Computed values

r2SCAN-D4//ωB97X-D3(BJ) predicts that the gas-phase dissociative electron attachment e⁻ + AlCl(OtBu) → AlCl⁻ + OtBu (remark: not checked against measurements) has a thermochemical threshold at 0 K of 2.72 eV.